When silicon dangling bond with two Si neighbors and one O neighbor, near the interface of a HfO<sub>2</sub>/SiO<sub>2</sub> bilayer on Si(001) (0.5 Å into the Si from interface 4, the lower (001) face of Si against SiO2, total charge 0, reaction: Si-H → bare Si + H on a nearby anion) is calculated with HSE06 (remark: one path at one site in one model; the products have a lower arrangement; this method missed its lab check), the reverse barrier is 0.05 eV and the reaction energy (final less initial state) is 2.60 eV.

When a free pair of neutral lithium and strontium atoms (b = 0 trajectory on the lowest electronic state found, as a function of relative translational energy) is calculated with scalar-relativistic LDA (remark: not checked against measurements), the distance of closest approach (at 1000 eV) is 0.3019 Å and the distance of closest approach (at 3000 eV) is 0.1743 Å.

When dissociative electron attachment to gas-phase ZrCl<sub>4</sub>(THF) yielding ZrCl<sub>4</sub>⁻ and tetrahydrofuran (thf: tetrahydrofuran) is calculated with r²SCAN-D4//ωB97X-D3(BJ) (remark: not checked against measurements), the thermochemical threshold energy at 0 K is -0.62 eV.

When La on Ru's site in amorphous Ru50Ta50 (mean over sites) is calculated with r²SCAN (remark: a learned potential made the glass), the Bader charge of La is 0.71 e, the Bader volume of La is 18.1 Å³, the magnetic moment of La is 0.0 μB and the distance from La to its nearest atom is 2.59 Å.

We ran r²SCAN+rVV10//rev-vdW-DF2 on the reaction Rh(EtCp)(chd)* → Rh(chd)* + (EtCp)* on Rh(211) (chd: 1,3-cyclohexadiene) (remark: this method puts whole depositions too far uphill; the slab's lower magnetic state isn't used) and found that its reaction energy (each species adsorbed separately) is -1.68 eV.

When the Ru<sub>i</sub> defect in monoclinic hafnium dioxide (net magnetization 0 μB (q = 0), 1 μB (q = -1), metastable geometry for q = -1) is calculated with r²SCAN (remark: one charge is never the lowest (negative U); the host also self-traps holes; such energies were too low in their lab check), the vertical emission energy if radiative (hole capture at charge -1) is 4.06 eV.

When an adlayer of Me-amd on Al-terminated θ-CuAl2(001) (1.46 nm² cell, Me-amd: N,N'-dimethylacetamidinate) is calculated with rev-vdW-DF2 (remark: not checked against measurements; the surface itself rearranges), the mean formation energy per adsorbate (4.1 per nm², against CH4(g), NH3(g) and H2(g)) is 3.19 eV.

When the Ni<sub>i</sub> defect in wurtzite beryllia is calculated with G0W0@r²SCAN + r²SCAN relaxation energies (remark: a lower state may be missing; less sure for a partly filled d or f shell; a charge may not be stable; the host's gap may be too narrow; not converged with the cell's size; not checked against measurements), the transition level above valence band (-1/-2) is 9.21 eV.

We ran ωB97M-V/SMD//B3LYP-D4 on the first intermediate in the aqueous cleavage of the Si-Si bond of SiH(SiH3)F-SiH3 (a cluster model of silicon) by OH⁻ (3 further explicit waters, etchant at 1 mol/L, associative path; at this point: adduct) and found that its Si-Si Wiberg bond order (bond to the leaving group) is 0.95, its intrinsic atomic orbital charge on the central Si is 0.75 e, its intrinsic atomic orbital charge on the leaving Si is 0.34 e and its Si-O Wiberg bond order (new bond) is 0.52.

We ran HSE06 (partly with r²SCAN force constants) + T-matrix and Boltzmann transport on the C<sub>O</sub> defect in α-aluminium oxide (q = -2, defect density 1×10²⁰ cm⁻³, without phonon-carrier scattering, orientational average) (remark: the same calculation in r2SCAN missed its lab check on dopants that give free carriers; the defect's scattering is probably a little low; the change in the bonds probably reaches beyond the atoms calculated) and found that its reduction of the lattice thermal conductivity at 300 K is 14 % and its added thermal resistivity at 300 K is 4.2 m K/kW.

We ran r²SCAN + harmonic transition-state theory on O migration by the interstitial mechanism in TiB2 (P6/mmm) (in the fastest direction, within the (001) plane) (remark: not checked against measurements; most of the impurity would be trapped at vacancies, so a measured diffusivity would be lower) and found that its log10 of the diffusivity in m²/s (100 °C) is -17.2, its log10 of the diffusivity in m²/s (400 °C) is -12.5, its log10 of the diffusivity in m²/s (800 °C) is -10.4, its activation energy of diffusion (Arrhenius slope at 400 °C) is 0.78 eV and its log10 of the diffusion prefactor D0 in m²/s (400 °C) is -6.7.

When an In atom (bonded to 5 O; to 6 O without the defect; 3.39 Å from the defect) at an O vacancy (charge 0; the missing O was bonded to 3 In and 1 Ga; nearest metals In at 1.8 Å, Ga at 1.9 Å, In at 2.6 Å, In at 3.4 Å and In at 3.6 Å) in amorphous oxide with a metal composition of In:Ga:Zn = 2:1:1 is calculated with r²SCAN (remark: not checked against measurements; a learned potential made the glass; with the core hole its sign may differ), the initial-state In 1s binding-energy shift (relative to its element's mean in the defect-free film) is 0.10 eV and the initial-state In 1s binding-energy shift (relative to the same atom without the defect) is 0.34 eV.

We ran HISS on a Si dangling bond (backed by three Si) near the interface of SiO2 on Si0.75Ge0.25(001) strained to Si (0.8 Å into the Si0.75Ge0.25 from interface 2, total charge 0, reaction: Si• + HF → Si-F + H) (remark: one path at one site in one model; the released atom ends up bonded, not free; not checked against measurements) and found that its forward barrier is 1.26 eV.

We ran r²SCAN on an O atom (bonded to 1 Ga and 3 Zn; to 2 Ga and 2 Zn without the defect; 2.19 Å from the defect) at an O vacancy (charge +2; the missing O was bonded to 1 Ga and 3 Zn; nearest metals Zn at 2.1 Å, Zn at 2.2 Å, Zn at 2.3 Å, Ga at 2.4 Å and Zn at 3.5 Å) in a-GaZnO (Ga:Zn = 1:5) (remark: such values missed their lab check; a learned potential made the glass; includes a lasting rearrangement of the glass) and found that its quadrupole coupling C_Q of ¹⁷O is 3.61 MHz and its field-gradient asymmetry η is 0.65.

When the reaction Mo(C6H6)(CO)3(g) + 3/2 H2O2(g) → Mo(s) + C6H6(g) + 3 CO2(g) + 3/2 H2(g) is calculated with ωB97M(2) with measured sublimation enthalpies (remark: the same calculation in ωB97M-V missed its lab check), the reaction enthalpy at 298 K is -5.61 eV.

When the etch step (*Si)2(*SiH)Si(CH3) + HCl(g) → (*Si)2SiCl(CH3) + *SiH2 (HCl breaking the Si-Si dimer bond) on (100) silicon with a 2×1 dimer reconstruction and every dimer atom singly H-terminated (in-plane cell area of 1.18 nm²) is calculated with r²SCAN+rVV10 (remark: its k-points omit Γ, so the gap may be too wide), the highest occupied level of the slab (before the step, relative to vacuum) is -5.09 eV and the lowest unoccupied level of the slab (before the step, relative to vacuum) is -3.41 eV.

When an O atom (bonded to 2 In and 1 Ga; 3.33 Å from the defect) at interstitial H (charge -1; as a hydroxyl; nearest metals Zn at 2.5 Å, In at 2.8 Å, Ga at 2.9 Å, In at 2.9 Å and Ga at 3.5 Å) in InGaZnO<sub>4</sub> in a low-density amorphous state at 4.75 g/cm³ is calculated with HSE06 on r²SCAN geometries (remark: such values missed their lab check; a learned potential made the glass; it may ionize in a larger cell; metals trap two of the electrons, and in HSE06 such forms are almost never as stable as charge +1; includes a lasting rearrangement of the glass), the quadrupole coupling C_Q of ¹⁷O is 5.35 MHz.

We ran HISS on Vac<sub>O</sub>–Hf<sub>Si</sub> in alpha-quartz silicon dioxide (P3<sub>2</sub>21) (spin magnetic moments of 0 and 1 μB in charge states 0 and -1, respectively) (remark: the same atoms are lower as another defect; such values missed their lab check) and found that its emission width at 0 K (hole capture at charge -1) is 0.61 eV.

When the γ-surface point at 50% of the 1/3[1-100] slip vector on (0001) in a disordered hcp Ru<sub>0.917</sub>Pt<sub>0.083</sub> alloy (segregation-free) is calculated with PBEsol on r²SCAN geometries (remark: not checked against measurements), the generalized stacking fault energy is 919 mJ/m².

We ran r²SCAN+rVV10 on the reaction Ru(EtCp)2 → C14H17Ru* + H* (by C-H scission; Ru(EtCp)2 = bis(ethylcyclopentadienyl)ruthenium) at a full inhibitor layer of butanethiol (bound by BuSH → C4H9* + S* + ½ H2; 2.7 per nm²), less one molecule per cell, on bare W(110) (1.48 nm² cell) (remark: not checked against measurements; a spectator ligand has slipped on or left its metal; no path to this product was searched) and found that its reaction energy (from the separated reactants to the adsorbed products) is -1.89 eV.

When splitting of chemisorbed SiCl<sub>2</sub>I into adsorbed SiClI and a chlorine adatom on Si-terminated C54-type TiSi<sub>2</sub>(111) is calculated with optB88-vdW//rev-vdW-DF2 (remark: not checked against measurements), the reaction energy (each species adsorbed separately) is 0.13 eV.

When a free pair of neutral arsenic and molybdenum atoms (lowest state found, classical two-body scattering using the repulsive portion of V(R), COM collision energy) is calculated with scalar-relativistic r²SCAN (remark: not checked against measurements), the momentum-transfer cross section (at 100 eV) is 4.51 Å², the momentum-transfer cross section (at 300 eV) is 2.80 Å², the momentum-transfer cross section (at 1000 eV) is 1.49 Å² and the momentum-transfer cross section (at 3000 eV) is 0.803 Å².

We ran r²SCAN on Ge (Fd-3m) with Te on 3.12% of the Ge sites (1.4×10²¹ cm⁻³) (periodic array of neutral dopants, at the undoped r2SCAN lattice, no spin-orbit coupling, conduction band edge taken at L) (remark: the same calculation in HSE06 missed its lab check; the band edge that is followed isn't the host's outermost in this method) and found that its calculated change in the band gap (undoped host with as many electrons in jellium) is -0.023 eV.

When W on Ga's site in zinc-blende GaP (F-43m) (with the pure elements as reservoirs) is calculated with rev-vdW-DF2 with HSE06 band edges (remark: not checked against measurements), the formation energy with Fermi level in mid gap is 3.04 eV and the most stable charge with Fermi level in mid gap is 0.00 e.